Computed values

We ran r2SCAN on Ni2SnTe in P-6m2, hexagonal and found that its Ni–Ni nearest-neighbor distance is 2.58 Å, its Ni–Sn nearest-neighbor distance is 2.62 Å and its Ni–Te nearest-neighbor distance is 2.62 Å.
When Sr2HfVO6 in C2/m, monoclinic is calculated with r2SCAN+U, the V–O nearest-neighbor distance is 1.87 Å, the Hf–O nearest-neighbor distance is 2.06 Å and the Sr–O nearest-neighbor distance is 2.61 Å.
We ran r2SCAN on Na3MnSc3Se8 in R-3m, rhombohedral and found that its Mn–Se nearest-neighbor distance is 2.56 Å, its Sc–Se nearest-neighbor distance is 2.70 Å and its Na–Se nearest-neighbor distance is 2.96 Å.
When Rb2Co2PdS4 in C2/m, monoclinic is calculated with r2SCAN, the Co–S nearest-neighbor distance is 2.21 Å, the Pd–S nearest-neighbor distance is 2.36 Å and the Rb–S nearest-neighbor distance is 3.40 Å.
When LaRhCu in P-6m2, hexagonal is calculated with r2SCAN, the Rh–Cu nearest-neighbor distance is 2.47 Å and the La–Rh nearest-neighbor distance is 3.17 Å.
We ran r2SCAN+rVV10 on ordered W0.25Mo0.75Te0.5S1.5 in P-6m2, hexagonal and found that its Mo–S nearest-neighbor distance is 2.42 Å, its W–S nearest-neighbor distance is 2.43 Å and its Mo–Te nearest-neighbor distance is 2.68 Å.
We ran r2SCAN on Cu8Ga2Si in C2/m, monoclinic and found that its Cu–Ga nearest-neighbor distance is 2.49 Å, its Cu–Si nearest-neighbor distance is 2.49 Å and its Cu–Cu nearest-neighbor distance is 2.52 Å.
We ran r2SCAN on Dy2Co7B3 in P6/mmm and found that its Co–B nearest-neighbor distance is 2.04 Å, its Co–Co nearest-neighbor distance is 2.41 Å and its Dy–Co nearest-neighbor distance is 2.87 Å.
We ran r2SCAN+rVV10 on C40H28O2P2 in P-1 and found that its C–H nearest-neighbor distance is 1.08 Å, its C–C nearest-neighbor distance is 1.36 Å and its P–O nearest-neighbor distance is 1.49 Å.
We ran r2SCAN on CrPt2Sn4 in R-3m, rhombohedral and found that its Pt–Sn nearest-neighbor distance is 2.69 Å and its Cr–Pt nearest-neighbor distance is 2.70 Å.
We ran r2SCAN on Y2ZrAu6 in C2/m and found that its Au–Au nearest-neighbor distance is 2.92 Å, its Y–Au nearest-neighbor distance is 2.95 Å and its Zr–Au nearest-neighbor distance is 2.95 Å.
We ran r2SCAN on HfZr2Ni3PdAs4 in Pm, monoclinic and found that its Ni–As nearest-neighbor distance is 2.32 Å, its Pd–As nearest-neighbor distance is 2.55 Å, its Zr–As nearest-neighbor distance is 2.66 Å and its Hf–As nearest-neighbor distance is 2.73 Å.
We ran r2SCAN on Y2AgAu3 in P-3m1, trigonal and found that its Ag–Au nearest-neighbor distance is 2.86 Å and its Y–Au nearest-neighbor distance is 2.93 Å.
When CoFeRh4S8 in F-43m, cubic is calculated with r2SCAN, the Co–S nearest-neighbor distance is 2.29 Å, the Fe–S nearest-neighbor distance is 2.30 Å and the Rh–S nearest-neighbor distance is 2.37 Å.
When FrLuHgS3 in Cmcm, orthorhombic is calculated with r2SCAN+rVV10, the Hg–S nearest-neighbor distance is 2.45 Å, the Lu–S nearest-neighbor distance is 2.73 Å and the Fr–S nearest-neighbor distance is 3.55 Å.
When Zr6CoGa2H10 in P-62c is calculated with r2SCAN, the Co–H nearest-neighbor distance is 1.67 Å, the Zr–H nearest-neighbor distance is 2.05 Å and the Ga–Ga nearest-neighbor distance is 2.82 Å.